DFT results

Calculations on the (1 0 1) surface plane of U2PtC2 in I4/mmm (terminated by U over C) with r2SCAN yield an outward relaxation of surface U atoms relative to the slab center of -0.13 Å. With r2SCAN, we obtain for the (-1 3 1) surface plane of Pr2Mn3Sb4S12 in P-1 (terminated by S over PrSb) an outward relaxation of surface S atoms relative to the slab center of 0.05 Å. With r2SCAN+U, we obtain for the (0 1 0) surface plane of Sr2Cr3O8 in P-1 (terminated by O over O and Sr) an outward relaxation of surface O atoms relative to the slab center of -0.32 Å. Calculations on the (0 1 0) surface plane of fluoro-tremolite Ca2Mg5Si8O22F2 (terminated by half a plane of O over Ca) with r2SCAN yield an outward relaxation of surface O atoms relative to the slab center of -0.03 Å. With r2SCAN+rVV10, we obtain for the (1 1 6) surface plane of AgIn2AsTe2 in I-4m2 (terminated by AgIn2AsTe2 over AgIn2AsTe2) an outward relaxation of surface Ag atoms relative to the slab center of -0.62 Å and an outward relaxation of surface As atoms relative to the slab center of 0.12 Å. Calculations on the (13-40) surface plane of Tl3PO4 in P63 (terminated by half a plane of Tl2O2 over 2 Tl, PO, 2 O, half a plane of Tl2O2 and 2 Tl) with r2SCAN yield an outward relaxation of surface O atoms relative to the slab center of -0.11 Å and an outward relaxation of surface Tl atoms relative to the slab center of -0.07 Å. Calculations on the (0 0 1) surface plane of CrB-type SrSi (terminated by half a plane of SrSi over SrSi) with r2SCAN yield an outward relaxation of surface Sr atoms relative to the slab center of 0.05 Å and an outward relaxation of surface Si atoms relative to the slab center of -0.16 Å. Calculations on the (1 1 0) surface plane of Y2FeC4 in Ibam (terminated by Y over C) with r2SCAN yield an outward relaxation of surface Y atoms relative to the slab center of -0.23 Å. Calculations on the (1 0 0) surface plane of A15 Cr3Ir (terminated by half a plane of Cr over Cr2Ir) with r2SCAN yield an outward relaxation of surface Cr atoms relative to the slab center of 0.08 Å. With r2SCAN, we obtain for the (0 0 1) surface plane of La3SnO2 in I4/mmm (terminated by half a plane of La over O) an outward relaxation of surface La atoms relative to the slab center of -0.36 Å. Calculations on the (0 1 0) surface plane of AgRu2(P2O7)2 in P-1 (terminated by half a plane of AgRu over O) with r2SCAN yield an outward relaxation of surface Ag atoms relative to the slab center of -0.05 Å and an outward relaxation of surface Ru atoms relative to the slab center of -0.91 Å. Calculations on the (1 0 0) surface plane of TbVB4 in Pbam (terminated by B (out of TbVB2) over B, TbVB (out of TbVB2) and B) with r2SCAN yield an outward relaxation of surface B atoms relative to the slab center of -0.26 Å. With r2SCAN, we obtain for the (1 1 0) surface plane of La2YSi2 in P4/mbm (terminated by half a plane of Y over La) an outward relaxation of surface Y atoms relative to the slab center of -0.17 Å. With r2SCAN, we obtain for the (101) surface of Sr2LaPt in P4/nmm (ending in SrLa over Pt) an outward relaxation of surface La atoms relative to the slab center of -0.24 Å and an outward relaxation of surface Sr atoms relative to the slab center of -0.12 Å. Calculations on the (1 1 0) surface plane of Y5Rh4Ir in P4/mmm (terminated by Y5Rh4Ir over Y5Rh4Ir) with r2SCAN yield an outward relaxation of surface Y atoms relative to the slab center of 0.06 Å, an outward relaxation of surface Rh atoms relative to the slab center of -0.21 Å and an outward relaxation of surface Ir atoms relative to the slab center of -0.18 Å. Calculations on the (1 0 0) surface plane of TlZnPO4 in P21 (terminated by Tl over O) with r2SCAN yield an outward relaxation of surface Tl atoms relative to the slab center of -0.17 Å. With r2SCAN, we obtain for the (1 0 1) surface plane of AgZn2GaS4 in I-42m (terminated by half a plane of Ag over S) an outward relaxation of surface Ag atoms relative to the slab center of -0.73 Å. With r2SCAN, we obtain for the (1 0 1) surface plane of CuMg4O5 in I4/mmm (terminated by half a plane of Cu over O) an outward relaxation of surface Cu atoms relative to the slab center of -0.09 Å. Calculations on the (1 1 0) surface plane of long-period superstructure epsilon-Cu3Sn (terminated by CuSn over 2 Cu, CuSn and 2 Cu) with r2SCAN yield an outward relaxation of surface Cu atoms relative to the slab center of -0.30 Å and an outward relaxation of surface Sn atoms relative to the slab center of 0.06 Å. Calculations on the (0 0 1) surface plane of SrHg2 in Imma (terminated by 2 Hg over Sr) with r2SCAN yield an outward relaxation of surface Hg atoms relative to the slab center of 0.03 Å. Calculations on the (1 0 1) surface plane of CaCo2Ge2 in I4/mmm (terminated by Ge over Co) with r2SCAN yield an outward relaxation of surface Ge atoms relative to the slab center of 0.12 Å. Calculations on the (0 0 1) surface plane of Ca5Sb2As2 in Cmce (terminated by 2 Ca over Sb) with r2SCAN+rVV10 yield an outward relaxation of surface Ca atoms relative to the slab center of -0.25 Å. With r2SCAN, we obtain for the (0 1 0) surface plane of Ca2InRhO6 in P21/c (terminated by O over O) an outward relaxation of surface O atoms relative to the slab center of -0.17 Å. Calculations on the (0 0 1) surface plane of ScPtP in Pnma (terminated by Pt over P) with r2SCAN yield an outward relaxation of surface Pt atoms relative to the slab center of -0.31 Å.